First-principles data

Task: estimate the HSE06 ΔSCF on r2SCAN+rVV10 geometries result for a C atom (in C4H11O3Si; bonded to 2 H, O and C; one of 2 alike) of the adsorbed product of the step O-Si(OEt)3* + H2O → O-Si(OH)(OEt)2* + EtOH (earlier: Si(OEt)4 binds at O-H and loses OEt as EtOH) on amorphous SiO2 with 4.1 OH groups/nm² (θ = 0.69 nm⁻²) (remark: not checked against measurements; one small patch, and a learned potential made the glass; the surface is metastable, as it has a lower form; the product may have lower forms).
Answer: core-level C 1s binding-energy shift (relative to C bonded to 2 H, O and C in gaseous Si(OEt)4) 0.15 eV